* gas-phase reaction Mo(CH2CHCH2)4 → MoH(CH2CHCH2)3 + CH2CCH2: r2SCAN+rVV10//PBE0-D3(BJ) (remark: not checked against measurements) 298 K enthalpy of reaction 200.0 kJ/mol
* 4H-SiC in P63mc, Ag on Si's site, 4H polytype, hexagonal (h) Si site, neutral, 3 unpaired electrons: r²SCAN on-site spring constant k_min of silver in the most compliant direction 11.4 eV/Å², Ag self-force constant in the principal direction of intermediate stiffness 11.7 eV/Å², on-site IFC of Ag (stiffest axis) 11.7 eV/Å²
* TaPd2 in Immm, axes a < b < c: PBEsol + Boltzmann transport with electron-phonon scattering (remark: the same calculation in r2SCAN missed its lab check on Hall coefficients for a constant mean free path; so anisotropic that a polycrystal's value can lie far from the mean) ordinary R_H at 295 K (H ∥ a, low-field limit, negative if electron-like) 1.92 ×10⁻¹⁰ m³/C, ordinary R_H at 295 K (H ∥ b, low-field limit, negative if electron-like) -0.328 ×10⁻¹⁰ m³/C, R_H (ordinary, B → 0, B ∥ c, T = 295 K, negative if electron-like) 1.16 ×10⁻¹⁰ m³/C, direction-averaged ordinary low-field Hall coefficient R_H at 295 K (negative for electrons) 0.915 ×10⁻¹⁰ m³/C, 295 K Hall mobility calculated from directional means (phonon scattering only) 6.8 cm² V⁻¹ s⁻¹
* gas-phase dissociation Zr(NHMe)(OMe)3 → Zr(OMe)3 + NHMe: ωB97M-V//ωB97X-D3(BJ) (remark: not checked against measurements) dissociation energy at 0 K 3.86 eV
* clean Si(111)-2×2 with adatoms, band of the antisymmetric Ge-H stretch of GeH3 bonded to Si (2 modes per cell) at the reacting site after the step GeH4(g) → GeH3* + H* (at an adatom and the nearest rest atom (bare Si and bare Si)), 1.5 nm² cell: r2SCAN+rVV10 (remark: the product may have lower forms) ⟨d⟩ of the stretching bonds 1.528 angstrom, Cartesian spring constant between the bonded atoms along the internuclear axis 15.8 eV/Å²
* wurtzite CdS, Al(i): r2SCAN+rVV10 (remark: the guest may have taken a host atom's site) Bader charge of the Al atom in charge state +3 2.36 e, Bader charge of the Al atom in charge state +2 2.35 e, Bader charge of the Al atom in charge state +1 2.32 e
* aqueous [PtCl(OH)3(H2O)2], octahedral, singlet: B3LYP-D4/C-PCM with no outer waters length of the Pt–Cl bond 2.374 angstrom, shortest Pt–OH bond length 1.960 angstrom, longest Pt–OH bond 1.993 angstrom, platinum–water bond length 2.114 angstrom
* gas-phase reaction TiCl3 → TiCl2 + Cl: ωB97M(2)//PBE0-D3(BJ) bond dissociation enthalpy (BDE) at 298 K 433.6 kJ/mol
* substitutional Co at a site 2.2 Å below the Ir(111) surface: RPBE on rescaled rev-vdW-DF2 geometries (remark: the same calculation in rev-vdW-DF2 missed its lab check on pure metals; its moment differs between functionals, so its structure may too) substitutional incorporation energy of Co from its ferromagnetic elemental solid, with the displaced Ir placed in solid Ir -0.10 eV, E_segr from a like site at 4.4 Å depth to this site (negative if exothermic) -0.25 eV
* Pnma Rh2Si(010) with 7.5 O atoms per nm², deposited at random and annealed, mean of 2 samples, 80 Å² surface cell: r2SCAN + Boltzmann transport (remark: this method missed its lab check on pure metals; a wider cell would probably scatter more) drift-momentum loss fraction 1 − p on electron scattering (specular = 0) 0.633, current-direction-averaged slope of film resistivity versus inverse thickness per surface, thick-film limit 14.87 μΩ cm nm, surface-scattering contribution to the resistivity–thickness product per surface, thick-film limit, current along [100] 19.79 μΩ cm nm, surface-scattering contribution to the resistivity–thickness product per surface, thick-film limit, current along [001] 9.95 μΩ cm nm
* AlSb, aluminum monovacancy (V_Al), charge -3, no free-carrier scattering, 1e20 defects/cm³, 300 K, relaxation-time approximation: r2SCAN + T-matrix and Boltzmann transport (remark: this method missed its lab check on dopants that give free carriers; the defect's scattering is probably a little low; the change in the bonds probably reaches beyond the atoms calculated; a lower structure may have been missed; this charge state may not be the stable one) phonon frequency f_50 at 50% of the accumulated κ_ph 0.94 THz, phonon MFP Λ at κ_cum/κ_L = 50% 490 nm
* amorphous indium-zinc oxide (1:2 In:Zn), In atom (with a share of the trapped electrons; neighbours O at 2.14, 2.15 and 2.17 Å; nearest metal Zn at 2.63 Å; 1.3 Å from the defect) at an O vacancy (charge 0; the missing O was bonded to 1 In and 3 Zn; nearest metals In at 1.3 Å, Zn at 1.7 Å, Zn at 2.4 Å, Zn at 2.6 Å and Zn at 3.5 Å): LAK on r2SCAN geometries (remark: such values missed their lab check, which had only other elements; a learned potential made the glass; the sign means little, as η is near 1) quadrupole coupling constant C_Q of ¹¹⁵In -329 MHz, electric-field-gradient (EFG) asymmetry η 0.85
* amorphous In-Ga-Zn oxide (In:Ga:Zn = 1:1:4), Zn atom (bonded to 4 O; 3.73 Å from the defect) at an O vacancy (charge +2; the missing O was bonded to 1 Ga and 3 Zn; nearest metals Zn at 1.8 Å, Zn at 2.3 Å, Zn at 2.3 Å, Ga at 2.3 Å and Ga at 3.2 Å): r²SCAN (remark: not checked against measurements; a learned potential made the glass; includes a lasting rearrangement of the glass; without the cell's charged background, about 0.2 eV higher per unit of positive charge; with the core hole its sign may differ) initial-state Zn 1s core-level binding energy shift relative to the Zn average in the defect-free film 0.36 eV, initial-state Zn 1s core-level shift (CLS) from the same atom's binding energy in the pristine structure 0.06 eV
* gas-phase reaction CoCp(CO)(NMe3) → CoCp(NMe3) + CO: ωB97M-V//PBE0-D3(BJ) (remark: this method missed its lab check; a ground state's spin is unsure) bond dissociation enthalpy (BDE) at 298 K 101.4 kJ/mol, Δ_rG (298 K, 1 bar) 57 kJ/mol, Δ_rG (500 K, 1 bar) 26 kJ/mol, Δ_rG (700 K, 1 bar) -4 kJ/mol
* two paired substitutional Sc on Ga sites at the 180° domain boundary on the (21-30) plane in wurtzite GaN, an IDB* with a kink every 2½ cells, whose step moves those kinks, charge 0, defect at (0.333, 0.667, 0) and (-0.333, 0.333, -0.5) of the non-polar parent's cell, one defect per 87 Å² of wall: HSE06 on r2SCAN+rVV10 geometries (remark: not checked against measurements) domain-wall binding energy of the defect (positive = bound) 0.206 eV, abs(ΔE) between the two domains 0.000 eV
* Dy-doped antipolar orthorhombic Pbca Hf0.5Zr0.5O2 with 6.25% Dy on the cation sites and 1.56% charge-compensating O vacancies on the O sites, stress-free, one quasi-random Hf15Zr15Dy2O63 cell: r²SCAN (remark: not checked against measurements) total energy difference with respect to the polar Pca2_1 polymorph -9.2 meV per formula unit
* MgCp2 adsorbed on a free monolayer of WSe2, coverage 0.66 per nm², intact: r2SCAN+rVV10 Q_Bader(adsorbate), net 0.03 e, adsorption-induced vacuum level shift -0.18 eV
* wurtzite GaN in P63mc, B on Ga's site, charge +1, spin 1/2, about C3v symmetry, nucleus: N with 3 Ga at 1.93 Å, with the most spin: HSE06 isotropic part of the nitrogen-14 hyperfine tensor 31.5 MHz, b(¹⁴N) in A∥ = a + 2b 37.5 MHz, ¹⁴N nuclear quadrupole coupling constant 4.55 MHz, EFG asymmetry (V_xx − V_yy)/V_zz 0.00, N↑ − N↓ in the atom's Voronoi cell 0.817 electrons, local s-channel spin population (PAW-sphere projection) 0.022 electrons
* surface-bound CH3CH2CH2CH2 on aluminum-terminated RuAl(100): RPBE//rev-vdW-DF2 (remark: the same calculation in rev-vdW-DF2 missed its lab check) formation energy w.r.t. CH4(g) + H2(g) 2.95 eV
* glassy Ga2O3, O atom (bonded to 4 Ga at 1.84 to 2.15 Å), defect-free, quenched sample 1: HSE06 on r2SCAN geometries (remark: such values missed their lab check; a learned potential made the glass; the sign means little, as η is near 1) nuclear quadrupole coupling constant C_Q of ¹⁷O 2.76 MHz
* amorphous HfO2 with 6.7 OH per 100 Å² of surface, reaction O-[C6H11]* + Hf(NMe2)4 → O-Hf(NMe2)3* + [C6H11]NMe2 (Hf(NMe2)4 = tetrakis(dimethylamido)hafnium) at a full inhibitor layer of 3-hexyne (bound by hexyne + H* → C6H11*; 2.5 per nm²), 1.19 nm² cell: optB88-vdW//r2SCAN+rVV10 (remark: not checked against measurements; one patch of a glass that a learned potential made; the separated products may be too high) reaction energy between isolated reactants and isolated products -0.54 eV
* alpha-Al2O3 in R-3c, C on Al's site next to C on O's site, charge -1, C1 symmetry, local vibrational mode: the 3rd highest of 3: HSE06 at r2SCAN's lattice (remark: its lab check passed, but had no case like this; may lie within the host's longitudinal optical band) ν_harm 945 cm-1
* wurtzite AlN in P63mc, Ag on Al's site, in its lowest form at each charge: HSE06 (remark: it may have changed its form; not checked against measurements) formation enthalpy change of the defect in charge state 0 with -2% equibiaxial strain in the (001) plane 250 meV
* interstitial oxygen in amorphous indium gallium oxide (In:Ga = 1:2), mean over sites: HSE06 (relaxed in HSE06) (remark: a learned potential made the glass; not checked against measurements, and a related check on crystals missed) effective correlation energy U -0.71 eV